Within r2SCAN, Ca interstitial in a-Al₃O₃N (charge 0 e, most stable site in each amorphous cell, cell-averaged) (remark: this method missed its lab check; a learned potential made the glass) is found to have a nearest-neighbour distance from Ca of 2.17 Å.